Q: What does ωB97M-V with measured sublimation enthalpies give for the reaction Ni(EtCp)2(g) + 14 H2O2(g) → Ni(s) + 14 CO2(g) + 23 H2(g) (remark: this method missed its lab check)?
A: The reaction enthalpy at 298 K is -38.49 eV.

Q: What does ωB97M(2) with measured sublimation enthalpies give for the reaction Co(CH2CHCH2)(CO)3(g) + 1/2 H2(g) → Co(s) + CH3CHCH2(g) + 3 CO(g) (remark: the same calculation in ωB97M-V missed its lab check)?
A: The reaction enthalpy at 298 K is 3.32 eV.

Task: estimate the ωB97M(2) with measured sublimation enthalpies result for the reaction 1/2 [RuCl2(CO)3]2(g) + Zn(C2H5)2(g) → Ru(s) + ZnCl2(g) + C2H4(g) + C2H6(g) + 3 CO(g) (remark: the same calculation in ωB97M-V missed its lab check).
Answer: reaction enthalpy at 298 K 0.95 eV

Q: What does CCSD(T) with measured sublimation enthalpies and rev-vdW-DF2's formation energy of the solid give for the reaction Ti(N(CH3)2)2Cl2(g) + 8 SiH2I2(g) → TiSi2(s) + 4 SiI4(g) + 2 CH3NCH2(g) + 2 SiH3Cl(g) + 6 H2(g)?
A: The reaction enthalpy at 298 K is 2.00 eV.

Q: What does ωB97M-V with measured sublimation enthalpies give for the reaction Pt(CH3)2(cod)(g) + 45/4 O2(g) → Pt(s) + 10 CO2(g) + 13/2 H2(g) + 5/2 H2O(g) (cod: 1,5-cyclooctadiene) (remark: this method missed its lab check)?
A: The reaction enthalpy at 298 K is -47.44 eV.

Q: What does CCSD(T) with measured sublimation enthalpies give for the reaction WF6(g) + B2H6(g) → W(s) + 2 BF3(g) + 3 H2(g)?
A: The reaction enthalpy at 298 K is -5.01 eV.